Calculated properties

optB88-vdW predicts that RbCuTe3 (space group C2/c) (remark: doubtful) has an electronic density of states near the Fermi level (within about 0.2 eV) of 0.303 states/eV per atom. r²SCAN+rVV10 gives GeIn2Te4 (space group C2/m) a volume of 30.1 Å3/atom. HSE12s predicts that Al_Si in NaInSi₂O₆ clinopyroxene (1 in 8) has a calculated maximum gap around the Fermi energy of 3.029 eV, a calculated energy gap between occupied and unoccupied states of 2.809 eV, a total magnetic moment per cell of 1 μB and a largest local magnetic moment (spin contribution) of 0.797 μB. HSE gives the ordered Cd₀.₈Hg₀.₂Se(100) surface (space group I4̄m2) (8.6 Å film) an E_vac − E_CBM of 4.22 eV. EV93 gives MgZn5O6 (space group C2/m) (remark: doubtful) a hole eff. mass (directional harmonic avg.) of 0.859 m₀. LDA predicts that Ba₂Pb₂Hf₃ZrO₁₂ (space group P4̄m2) (remark: doubtful: it includes the strain energy of another functional's geometry) has an E_f of -3.28 eV atom⁻¹. r²SCAN gives a neutral Ga-on-Al antisite (next to 4 P) in Ga3Al3P5As (space group P2) (24-atom cell, from the pure elements) a formation energy of 0.44 eV. GGA-PBEsol gives the TiVO₄(010) surface (space group Imm2) (9.4 Å film) a workfunction of 4.47 eV. HSE gives the K₃BAs₂(110) surface (space group C2/c) (19.0 Å film) a valence band maximum below the vacuum level of 3.21 eV. r²SCAN gives Mo substituting for Mn in MnFeCo2Ni4 (space group P-4m2) (1 in 4) an electronic density of states near the Fermi level (within about 0.4 eV) of 0.687 states/eV per atom, a spin polarisation in the vicinity of the Fermi level of -35.94 %, a total magnetic moment per cell of 44.47 μB and a largest local magnetic moment (spin contribution) of 3.573 μB. r²SCAN+D3(BJ)-ATM gives neutral v_K (site 3 of 3) in K₃NaZn₂Sn₂ (space group Pm) (32-atom cell, from the pure elements) a formation energy of 1.33 eV. MACE-MPA-0 (machine-learned potential) gives AgSb₃Te₄ (space group I4/mmm) an E_f of -0.06 eV atom⁻¹.